According to r2SCAN, monoclinic CeNp5P6 (space group C2/m) has an E_form of -1.59 eV per atom.
At the r2SCAN level, Sc2HfZr5 (space group I4mm) shows an E_form of 0.08 eV per atom.
According to r2SCAN, monoclinic Sr3Al2N4 (space group C2/c) has an E_form of -1.16 eV per atom.
At the r2SCAN level, cubic Ni6Ga2B (space group Fm-3m) shows an E_form of -0.31 eV per atom.
At the r2SCAN level, monoclinic EuY2F8 (space group Cm) shows an E_form of -4.37 eV per atom.
At the r²SCAN+U level, orthorhombic LiAgCo2F8 (space group Cmmm) shows an E_form of -2.16 eV per atom.
According to r2SCAN, CeZnSbO (space group P4/nmm) has an E_form of -1.88 eV per atom.
According to r2SCAN, Rh2ZnGa (space group Pmma) has an E_form of -0.66 eV per atom.